Computed values

[HSE06] Hg(OH)F (P212121): calculated smallest direct band-gap energy E_g,dir = 3.11 eV, calculated band gap including spin-orbit coupling = 2.73 eV
[HSE06] Nd2Ti2O7 pyrochlore (remark: 4f levels left out): calculated smallest direct band-gap energy E_g,dir = 4.47 eV
[HSE06] NaAcS2 (R-3m): calculated smallest direct band-gap energy E_g,dir = 3.96 eV
[HSE06] Li3AcBi2 (P-3m1): calculated smallest direct band-gap energy E_g,dir = 1.17 eV
[HSE06] RbLi3Cl4 (Pmmm): calculated smallest direct band-gap energy E_g,dir = 6.40 eV
[HSE06] K2MgCl4 (I4/mmm): calculated smallest direct band-gap energy E_g,dir = 6.63 eV
[HSE06] Li2Si2O5 (Ccc2): calculated smallest direct band-gap energy E_g,dir = 7.24 eV
[HSE06] Zr2SnO5 (P21/c): calculated smallest direct band-gap energy E_g,dir = 3.36 eV